Simulation summary

Formula; Symmetry; Functional; Result; measured
CuBeAlO₃ (copper beryllium aluminum oxide); #160; r²SCAN; "crystallographic density Dx 4.63 g/cc; energy above the lowest-energy combination of other phases 6 meV/atom; cohesive energy per atom 5.81 eV/atom"; -
WP; P42mc; r²SCAN; "crystallographic density Dx 12.35 g/cc; energy above the lowest-energy combination of other phases 11 meV/atom; cohesive energy per atom 6.09 eV/atom; density of states at the Fermi energy 0.30 per eV per atom"; WP (MnP-type, Pnma): density 12.3 g/cm³
scheelite-type YCrO₄; -; r²SCAN; "crystallographic density Dx 4.84 g/cc; energy above the lowest-energy combination of other phases 12 meV/atom; cohesive energy per atom 5.99 eV/atom"; -
Al2IrO6; P42/mnm; r²SCAN; "crystallographic density Dx 6.67 g/cc; energy above the lowest-energy combination of other phases 42 meV/atom; cohesive energy per atom 5.62 eV/atom; density of states at the Fermi energy 0.13 per eV per atom"; -
NaSrAlTiO5; C2; r²SCAN; "crystallographic density Dx 4.00 g/cc; energy above the lowest-energy combination of other phases 83 meV/atom; cohesive energy per atom 5.90 eV/atom"; -
LiIn₃As₂Se₂; #115; r²SCAN+rVV10; "crystallographic density Dx 5.08 g/cc; energy above the lowest-energy combination of other phases 6 meV/atom; cohesive energy per atom 3.32 eV/atom"; -
NbZn2Ga; Cmcm; r²SCAN; "crystallographic density Dx 8.00 g/cc; energy above the lowest-energy combination of other phases 157 meV/atom; cohesive energy per atom 3.21 eV/atom; density of states at the Fermi energy 0.22 per eV per atom"; -
intermetallic Ti₃Zn₄Al₅; #47; GGA-PBEsol; "crystallographic density Dx 5.06 g/cc; energy above the lowest-energy combination of other phases 1 meV/atom; density of states at the Fermi energy 0.35 per eV per atom"; -